According to sX-LDA, CoAg₂I₄ (P4̄2m, tetragonal) (FM configuration) has a maximum atom-resolved spin moment of 2.818 Bohr magnetons.
At the EAM (force field) level, Ta2Ni7 (C2/m) shows a bulk modulus of 166 GPa.